{"compound": "Mg1 Sr2 Te3", "space_group": "P-3m1", "method": "r²SCAN", "reciprocal of the direction-averaged inverse hole effective mass [m₀]": 0.370}
{"compound": "KTlPbI4", "space_group": "Cm", "method": "r2SCAN+rVV10", "remark": "doubtful", "reciprocal of the direction-averaged inverse hole effective mass [m₀]": 0.704}
{"compound": "Be1 Cd1 P4 Sn2", "space_group": "I-4", "method": "GGA-PBEsol", "reciprocal of the direction-averaged inverse hole effective mass [m₀]": 0.175, "Voigt–Reuss–Hill shear modulus [GPa]": 38.61, "Hill-averaged Young's modulus [GPa]": 98.15, "C11 [GPa]": 104.4, "C12 [GPa]": 54.10, "C13 [GPa]": 54.09}
{"compound": "CaSnI4", "space_group": "C2/m", "method": "OFR2", "reciprocal of the direction-averaged inverse hole effective mass [m₀]": 0.691}
{"compound": "Cs2 Sb2 Se1 Te3", "space_group": "P1", "method": "r²SCAN", "remark": "doubtful: two programs disagree under PBEsol", "reciprocal of the direction-averaged inverse hole effective mass [m₀]": 2.478}
{"compound": "BaCaY4O8", "space_group": "F-43m", "method": "HSE", "reciprocal of the direction-averaged inverse hole effective mass [m₀]": 1.682, "BaY2O4–CaY2O4 mixing energy (Fd-3m endmembers as reference) [meV atom⁻¹]": 10.09}
{"compound": "Cu2GeS3", "space_group": "Cmc21", "method": "vdW-DF", "remark": "doubtful", "reciprocal of the direction-averaged inverse hole effective mass [m₀]": 0.367}
{"compound": "Mg4 Pb1 Se5", "space_group": "Imm2", "method": "GGA-PBEsol", "remark": "doubtful", "reciprocal of the direction-averaged inverse hole effective mass [m₀]": 1.979}
{"compound": "Ge1 Mg1 O6 Y2", "space_group": "R-3", "method": "r²SCAN", "remark": "doubtful", "reciprocal of the direction-averaged inverse hole effective mass [m₀]": 1.157}
{"compound": "As2 Be1 Cs1 K2 Rb1", "space_group": "R3m", "method": "TM", "reciprocal of the direction-averaged inverse hole effective mass [m₀]": 1.567}
{"compound": "Br2 Cl2 Pb1 Sr1", "space_group": "P-4m2", "method": "r2SCAN+rVV10", "remark": "doubtful", "reciprocal of the direction-averaged inverse hole effective mass [m₀]": 1.270}
{"compound": "As1 O4 Sb1", "space_group": "I41/a", "method": "LDA", "reciprocal of the direction-averaged inverse hole effective mass [m₀]": 0.995, "Voigt–Reuss–Hill shear modulus [GPa]": 17.28, "Hill-averaged Young's modulus [GPa]": 49.98, "C11 [GPa]": 218.8, "C12 [GPa]": 174.1}
{"compound": "SrBi2S4", "space_group": "R-3m", "method": "r2SCAN+rVV10", "reciprocal of the direction-averaged inverse hole effective mass [m₀]": 0.934}
{"compound": "LiScAuGa", "space_group": "F-43m", "method": "GGA-PBEsol", "reciprocal of the direction-averaged inverse hole effective mass [m₀]": 0.381, "Voigt–Reuss–Hill shear modulus [GPa]": 53.48, "Hill-averaged Young's modulus [GPa]": 136.1, "C11 [GPa]": 134.3, "C12 [GPa]": 82.28}
{"compound": "H1 Ir1 S2", "space_group": "P3m1", "method": "GGA-PBEsol", "reciprocal of the direction-averaged inverse hole effective mass [m₀]": 0.770, "Voigt–Reuss–Hill shear modulus [GPa]": 23.63, "Hill-averaged Young's modulus [GPa]": 61.15, "C11 [GPa]": 208.8, "C12 [GPa]": 70.92}
{"compound": "Al2 As3 In2 Sb1", "space_group": "Amm2", "method": "r²SCAN", "reciprocal of the direction-averaged inverse hole effective mass [m₀]": 0.147}